Within one-shot HSE06 on r2SCAN+rVV10 orbitals and geometries, an m-HfO$_{2}$ ($\bar{1}$11) slab in vacuum (P21/c, 6 cation layers) (bare, doped with 1 Y for Hf and 1 interstitial H per 44 Å² cell, dopants in the outermost cation layer) (remark: the same calculation in r2SCAN+rVV10 missed its lab check) is found to have a segregation energy relative to the middle of the film (negative = favorable) of -1.943 eV per Y.